Simulation summary

r2SCAN run on cubic Cu (Fm-3m), C_i-N_i defect pair, 3.75 Å pair in a 108-site cell, first shells of 6 Cu for C and 6 Cu for N, 1 host atom common to both finished: change in the relaxation volume on pairing = 0.2 Å³, largest displacement of a host atom = 0.20 Å, Bader charge of C = -0.94 e, shortest C-Cu distance = 1.87 Å, Bader charge of N = -1.22 e, shortest N-Cu distance = 1.88 Å